{"formula": "adsorbed CCHC(O)CCHC on Mo(110)", "xc": "optB88-vdW//rev-vdW-DF2", "remark": "the same calculation in rev-vdW-DF2 missed its lab check", "formation energy referenced to gas-phase CH4, H2O and H2 [eV]": 5.28}
{"formula": "MoCl2I + Cl⁻ channel of DEA to gaseous MoCl3I", "xc": "B2GP-PLYP-D3(BJ)//ωB97X-D3(BJ)", "remark": "not checked against measurements", "thermochemical reaction threshold ΔE(0 K) [eV]": 0.07}
{"formula": "O-site N in amorphous Ga-Zn mixed oxide ([Ga]:[Zn] = 5:1)", "case": "at an O site originally bonded to Ga at 1.85 Å, Ga at 1.85 Å, Ga at 1.89 Å", "xc": "HSE06 (relaxed in HSE06)", "remark": "a learned potential made the glass; not checked against measurements, and a related check on crystals missed; one site in one model", "energy change on filling the oxygen vacancy from ½N2 (charge 0 before and -1 after, Fermi level at the conduction band edge, negative if favourable) [eV]": -0.88, "energy change on filling the oxygen vacancy from ½N2 (charge +2 before and -1 after, Fermi level at the conduction band edge, negative if favourable) [eV]": -1.26}
{"formula": "Ni(100) + 16.7 S/nm² (adsorbed on the bare surface)", "case": "0.96 nm² cell", "xc": "r2SCAN+rVV10", "remark": "a rebuilt layer, which a real surface needn't reach; its electronic state is in doubt", "N_broken (back bonds, per cell)": 62}
{"formula": "gaseous CuCp(NH3)", "case": "name: ammine(cyclopentadienyl)copper", "xc": "ωB97M-V without VV10//ωB97X-D3(BJ)", "μ [D]": 6.42}
{"formula": "wurtzite AlN doped with 33.3% Lu on the cation sites", "case": "(0001) film at 0% biaxial strain, one quasi-random Al32Lu16N48 cell, single domain", "xc": "GGA-PBEsol", "remark": "the same calculation in r2SCAN+rVV10 missed its lab check", "clamped-film piezoelectric coefficient d33,f along the film normal [pm/V]": 10.81}
{"formula": "α-quartz SiO2", "case": "C substituting for Si adjacent to Sn substituting for Si, charge 0, C1 symmetry", "xc": "r²SCAN", "remark": "the structure may be metastable in r2SCAN", "average distance between the defect C atom and 4 neighboring O atoms [angstrom]": 1.393, "total magnetic moment (spin contribution) [μ_B]": 0}
{"formula": "clean Cu(111) surface", "case": "Cl atom (in ClZn; bonded to Zn) of reacted ZnCl2 (split into ClZn (on Cu) and Cl (on Cu)), coverage 1.14 per nm²", "xc": "r2SCAN ΔSCF on r2SCAN+rVV10 geometries", "remark": "not checked against measurements; other products may be lower; a charge-transfer final state, so the main line may lie higher", "Cl 2p3/2 core-level shift (CLS) from Cl bound to Zn in gas-phase ZnCl2 after conversion to the vacuum scale by adding the adsorbate-free surface's work function [eV]": -3.54, "Cl 2p3/2 BE shift due to final-state effects, referenced to Cl bound to Zn in ZnCl2 vapor (WF of the adsorbate-free surface added to the BE) [eV]": -2.19}
{"formula": "zincite (ZnO)", "case": "Cu substituting for Zn adjacent to a Zn vacancy, charge +1, spin 2, about C1 symmetry, nucleus: Zn with 4 O at 1.94 to 2.01 Å, 4.55 Å from the atom with the most spin", "xc": "PBEsol on HSE06 geometries", "remark": "the ground state is unsure; sensitive to the k-mesh; the isotropic part lacks core polarization", "⁶⁷Zn isotropic hyperfine interaction A_iso [MHz]": -3.91, "⁶⁷Zn anisotropic hyperfine constant b (A∥ = a + 2b) [MHz]": -0.46}
{"formula": "bare AlN(10-10) surface", "case": "C atom (bonded to 3 H and In) of intact adsorbed InMe3, coverage 1.08 per nm²", "xc": "HSE06 ΔSCF on r2SCAN+rVV10 geometries", "remark": "not checked against measurements; partly dissociated, with a bond stretched by over 18%; at best metastable, as a reacted form is lower", "C 1s binding energy shift with respect to C bound to 3 H and one In in gaseous trimethylindium [eV]": -0.19}
{"formula": "the aqueous cleavage of the Si-Si bond of Si(SiH3)2(OH)-SiH3 (a cluster model of silicon) by H2F3⁻", "case": "3 further explicit waters, etchant at 1 mol/L, associative path", "xc": "PBE0-D3(BJ)/SMD//B3LYP-D4", "remark": "this method missed its lab check; the change with temperature is unreliable", "log10 k (Eyring, per bond, k in s⁻¹, 80 °C, 1 M etchant)": -1.0}
{"formula": "the gas-phase dissociative electron attachment e⁻ + MoO2(Me-amd) → MoO2⁻ + Me-amd", "case": "Me-amd: N,N'-dimethylacetamidinato", "xc": "PBE0-D3(BJ)//ωB97X-D3(BJ)", "remark": "not checked against measurements", "thermochemical reaction threshold ΔE(0 K) [eV]": 2.96}